Simulation summary

compound; space group; theory; result; lab value
MgY2SiO6; No. 148; PBEsol; "elastic stiffness coefficient c44 56.77 GPa; Poisson's ratio (Voigt–Reuss–Hill average) 0.314; longitudinal sound velocity vl (polycrystalline) 7.163 km/s; transverse sound velocity vt of the polycrystalline aggregate 3.731 km/s; Debye temperature derived from elastic moduli 572.9 K"; -
OsPt4; No. 87; SevenNet-l3i5 (machine-learned potential); "elastic stiffness coefficient c44 99.10 GPa; Poisson's ratio (Voigt–Reuss–Hill average) 0.381; longitudinal sound velocity vl (polycrystalline) 4.369 km/s; transverse sound velocity vt of the polycrystalline aggregate 1.918 km/s; Debye temperature derived from elastic moduli 259.6 K"; -
ferroelectric LiTaO3; R3c; PET-OMAD-S (machine-learned potential); "elastic stiffness coefficient c44 96.69 GPa; highest Γ-point phonon frequency of the simulation cell 891.5 cm⁻¹; Poisson's ratio (Voigt–Reuss–Hill average) 0.217; longitudinal sound velocity vl (polycrystalline) 5.752 km/s; transverse sound velocity vt of the polycrystalline aggregate 3.459 km/s; Debye temperature derived from elastic moduli 520.3 K"; C44 94 GPa (single crystal, 298 K), Poisson's ratio 0.207 (trigonal, 298 K, Hill average of measured adiabatic single-crystal elastic constants), longitudinal speed of sound 6.19 km/s, transverse speed of sound 3.514 km/s (trigonal, 298 K, Hill average of single-crystal elastic constants), Debye temperature 504 K (from elastic constants, tantalum-rich crystal)
Ir3Li; P4/mmm; SevenNet-l3i5 (machine-learned potential); "elastic stiffness coefficient c44 81.70 GPa; Poisson's ratio (Voigt–Reuss–Hill average) 0.364; longitudinal sound velocity vl (polycrystalline) 4.570 km/s; transverse sound velocity vt of the polycrystalline aggregate 2.115 km/s; Debye temperature derived from elastic moduli 293.4 K"; -
CuAu2PdIn; P3m1; SevenNet-0 (machine-learned potential); "elastic stiffness coefficient c44 8.51 GPa; Poisson's ratio (Voigt–Reuss–Hill average) 0.442; longitudinal sound velocity vl (polycrystalline) 3.175 km/s; transverse sound velocity vt of the polycrystalline aggregate 1.022 km/s; Debye temperature derived from elastic moduli 130.6 K"; -
CaZrO3; R-3; rigid-ion Morse (force field); "elastic stiffness coefficient c44 62.77 GPa; Poisson's ratio (Voigt–Reuss–Hill average) 0.312; longitudinal sound velocity vl (polycrystalline) 7.228 km/s; transverse sound velocity vt of the polycrystalline aggregate 3.775 km/s; Debye temperature derived from elastic moduli 522.7 K"; -
ZnAl3; No. 187; PET-OMAD-S (machine-learned potential); "elastic stiffness coefficient c44 2.91 GPa; Poisson's ratio (Voigt–Reuss–Hill average) 0.435; longitudinal sound velocity vl (polycrystalline) 4.913 km/s; transverse sound velocity vt of the polycrystalline aggregate 1.669 km/s; Debye temperature derived from elastic moduli 224.8 K"; -
Sc2CoPd; P4/mmm; MACE-MPA-0 (machine-learned potential); "elastic stiffness coefficient c44 45.82 GPa; Poisson's ratio (Voigt–Reuss–Hill average) 0.315; longitudinal sound velocity vl (polycrystalline) 5.246 km/s; transverse sound velocity vt of the polycrystalline aggregate 2.725 km/s; Debye temperature derived from elastic moduli 356.3 K"; -
BeHg4Te5; No. 82; PET-OMat-S (machine-learned potential); "elastic stiffness coefficient c44 23.13 GPa; highest Γ-point phonon frequency of the simulation cell 395.4 cm⁻¹; Poisson's ratio (Voigt–Reuss–Hill average) 0.303; longitudinal sound velocity vl (polycrystalline) 2.831 km/s; transverse sound velocity vt of the polycrystalline aggregate 1.504 km/s; Debye temperature derived from elastic moduli 155.3 K"; -
In2PSb; I-42d; PBEsol; "elastic stiffness coefficient c44 34.07 GPa; Poisson's ratio (Voigt–Reuss–Hill average) 0.292; empirical-model Hv 3.854 GPa; longitudinal sound velocity vl (polycrystalline) 4.028 km/s; transverse sound velocity vt of the polycrystalline aggregate 2.182 km/s; Debye temperature derived from elastic moduli 234.3 K"; -
YScN2; P3m1; PBEsol; "elastic stiffness coefficient c44 141.5 GPa; Poisson's ratio (Voigt–Reuss–Hill average) 0.203; longitudinal sound velocity vl (polycrystalline) 8.397 km/s; transverse sound velocity vt of the polycrystalline aggregate 5.123 km/s; Debye temperature derived from elastic moduli 721.8 K"; -
CsRbCaF4; I4mm; PET-MAD-S 1.6 (machine-learned potential); "elastic stiffness coefficient c44 10.52 GPa; Poisson's ratio (Voigt–Reuss–Hill average) 0.297; longitudinal sound velocity vl (polycrystalline) 3.999 km/s; transverse sound velocity vt of the polycrystalline aggregate 2.149 km/s; Debye temperature derived from elastic moduli 260.8 K"; -
Rb2NaZrOF5; I4mm; SevenNet-l3i5 (machine-learned potential); "elastic stiffness coefficient c44 21.02 GPa; Poisson's ratio (Voigt–Reuss–Hill average) 0.265; longitudinal sound velocity vl (polycrystalline) 4.023 km/s; transverse sound velocity vt of the polycrystalline aggregate 2.276 km/s; Debye temperature derived from elastic moduli 289.7 K"; -
BaCaAuAs; No. 216; PBEsol; "elastic stiffness coefficient c44 12.05 GPa; Poisson's ratio (Voigt–Reuss–Hill average) 0.326; longitudinal sound velocity vl (polycrystalline) 3.236 km/s; transverse sound velocity vt of the polycrystalline aggregate 1.643 km/s; Debye temperature derived from elastic moduli 183.2 K"; -
In2TeS4; I4/m; PET-OMAD-S (machine-learned potential); "elastic stiffness coefficient c44 13.30 GPa; Poisson's ratio (Voigt–Reuss–Hill average) 0.186; longitudinal sound velocity vl (polycrystalline) 3.070 km/s; transverse sound velocity vt of the polycrystalline aggregate 1.906 km/s; Debye temperature derived from elastic moduli 213.7 K"; -
La2PtCuC; No. 123; SevenNet-0 (machine-learned potential); "elastic stiffness coefficient c44 2.75 GPa; Poisson's ratio (Voigt–Reuss–Hill average) 0.400; longitudinal sound velocity vl (polycrystalline) 3.292 km/s; transverse sound velocity vt of the polycrystalline aggregate 1.343 km/s; Debye temperature derived from elastic moduli 159.9 K"; -
BGe2P; No. 122; MACE-MPA-0 (machine-learned potential); "elastic stiffness coefficient c44 58.49 GPa; highest Γ-point phonon frequency of the simulation cell 474.0 cm⁻¹; Poisson's ratio (Voigt–Reuss–Hill average) 0.326; empirical-model Hv 6.800 GPa; longitudinal sound velocity vl (polycrystalline) 6.138 km/s; transverse sound velocity vt of the polycrystalline aggregate 3.118 km/s"; -
ZnPtAs; No. 216; HSE03+SOC; "elastic stiffness coefficient c44 14.49 GPa; Poisson's ratio (Voigt–Reuss–Hill average) 0.450; longitudinal sound velocity vl (polycrystalline) 3.750 km/s; transverse sound velocity vt of the polycrystalline aggregate 1.134 km/s; Debye temperature derived from elastic moduli 147.8 K"; -
La2Co2GeSi; P4mm; MACE-MPA-0 (machine-learned potential); "elastic stiffness coefficient c44 22.56 GPa; Poisson's ratio (Voigt–Reuss–Hill average) 0.239; longitudinal sound velocity vl (polycrystalline) 3.729 km/s; transverse sound velocity vt of the polycrystalline aggregate 2.185 km/s; Debye temperature derived from elastic moduli 264.3 K"; -
Zr6CoIn2; No. 189; SevenNet-l3i5 (machine-learned potential); "elastic stiffness coefficient c44 26.61 GPa; Poisson's ratio (Voigt–Reuss–Hill average) 0.389; longitudinal sound velocity vl (polycrystalline) 4.252 km/s; transverse sound velocity vt of the polycrystalline aggregate 1.812 km/s; Debye temperature derived from elastic moduli 218.8 K"; -
Hg3Zn3Se5Te; No. 156; PBEsol; "elastic stiffness coefficient c44 15.84 GPa; Poisson's ratio (Voigt–Reuss–Hill average) 0.348; longitudinal sound velocity vl (polycrystalline) 3.356 km/s; transverse sound velocity vt of the polycrystalline aggregate 1.619 km/s; Debye temperature derived from elastic moduli 181.8 K"; -
Ga4Al4NAs7; R3m; PET-OMat-S (machine-learned potential); "elastic stiffness coefficient c44 31.62 GPa; Poisson's ratio (Voigt–Reuss–Hill average) 0.321; empirical-model Hv 4.042 GPa; longitudinal sound velocity vl (polycrystalline) 4.840 km/s; transverse sound velocity vt of the polycrystalline aggregate 2.483 km/s; Debye temperature derived from elastic moduli 295.0 K"; -
NaBC; P-6m2; PET-OMat-S (machine-learned potential); "elastic stiffness coefficient c44 46.95 GPa; Poisson's ratio (Voigt–Reuss–Hill average) 0.191; longitudinal sound velocity vl (polycrystalline) 10.27 km/s; transverse sound velocity vt of the polycrystalline aggregate 6.345 km/s; Debye temperature derived from elastic moduli 978.8 K"; -
Rb2TeF4Br2; I4/mmm; SevenNet-l3i5 (machine-learned potential); "elastic stiffness coefficient c44 2.74 GPa; Poisson's ratio (Voigt–Reuss–Hill average) 0.369; longitudinal sound velocity vl (polycrystalline) 2.293 km/s; transverse sound velocity vt of the polycrystalline aggregate 1.045 km/s; Debye temperature derived from elastic moduli 114.2 K"; -
ScPt2Cu; No. 139; PET-MAD-S 1.6 (machine-learned potential); "elastic stiffness coefficient c44 79.16 GPa; Poisson's ratio (Voigt–Reuss–Hill average) 0.318; longitudinal sound velocity vl (polycrystalline) 4.140 km/s; transverse sound velocity vt of the polycrystalline aggregate 2.140 km/s; Debye temperature derived from elastic moduli 287.7 K"; -
MgHfIrTl; F-43m; PBEsol; "elastic stiffness coefficient c44 80.51 GPa; Poisson's ratio (Voigt–Reuss–Hill average) 0.400"; -
CsRb2Na3Sb2; R-3m; MACE-MPA-0 (machine-learned potential); "elastic stiffness coefficient c44 7.44 GPa; Poisson's ratio (Voigt–Reuss–Hill average) 0.299; longitudinal sound velocity vl (polycrystalline) 2.558 km/s; transverse sound velocity vt of the polycrystalline aggregate 1.368 km/s; Debye temperature derived from elastic moduli 128.1 K"; -
K2SeI4; No. 139; PET-MAD-S 1.6+D3(BJ) (machine-learned potential); "elastic stiffness coefficient c44 5.26 GPa; Poisson's ratio (Voigt–Reuss–Hill average) 0.257; longitudinal sound velocity vl (polycrystalline) 2.294 km/s; transverse sound velocity vt of the polycrystalline aggregate 1.311 km/s; Debye temperature derived from elastic moduli 125.7 K"; -
Ag2ZnGeTe4; No. 82; PET-OMat-S (machine-learned potential); "elastic stiffness coefficient c44 20.92 GPa; Poisson's ratio (Voigt–Reuss–Hill average) 0.331; longitudinal sound velocity vl (polycrystalline) 3.253 km/s; transverse sound velocity vt of the polycrystalline aggregate 1.636 km/s; Debye temperature derived from elastic moduli 172.9 K"; -
AuAlTe2; No. 166; PET-OMat-S+D3(BJ) (machine-learned potential); "elastic stiffness coefficient c44 2.44 GPa; Poisson's ratio (Voigt–Reuss–Hill average) 0.391"; -
Sr3NiO4; No. 167; rigid-ion Morse (force field); "elastic stiffness coefficient c44 33.39 GPa; highest Γ-point phonon frequency of the simulation cell 656.8 cm⁻¹; Poisson's ratio (Voigt–Reuss–Hill average) 0.291; longitudinal sound velocity vl (polycrystalline) 4.918 km/s; transverse sound velocity vt of the polycrystalline aggregate 2.671 km/s; Debye temperature derived from elastic moduli 351.6 K"; -
Ru4Al3Ge; P4/mmm; PET-OMat-S (machine-learned potential); "elastic stiffness coefficient c44 88.13 GPa; Poisson's ratio (Voigt–Reuss–Hill average) 0.300; longitudinal sound velocity vl (polycrystalline) 6.141 km/s; transverse sound velocity vt of the polycrystalline aggregate 3.282 km/s; Debye temperature derived from elastic moduli 456.9 K"; -